Simulation summary

WMoSO₃ (Amm2) | revTPSS (remark: doubtful: it includes the strain energy of another functional's geometry) | energy of mixing from WMoO4 and WMoS4 in the Cmmm structure 143.6 meV/atom